Crystal & Symmetry & Functional & Result \\
\hline
Ba8SrIn2 & Imm2 & r2SCAN & saturation magnetisation μ_0M_s 0.002 T; spin polarization at E_F 74 % \\
cubic Rh-Pd-Zn-In compound RhPdZnIn & F-43m, cubic & r2SCAN & occupation n_4d per Rh atom 8.6; Rh 4d-band center vs. E_F (occupied states) -2.41 eV; occupation n_4d per Pd atom 9.4; Pd 4d-band center vs. E_F (occupied states) -3.57 eV; occupation n_3d per Zn atom 10; Zn 3d-band center vs. E_F (occupied states) -7.54 eV \\